Calculated properties

DFT (PBE) gives α-quartz SiO₂ (space group P3₂21, no. 154) a theoretical band-gap energy of 5.85 eV. Measurements on it find a band gap of 9.0 eV (quartz, approximate).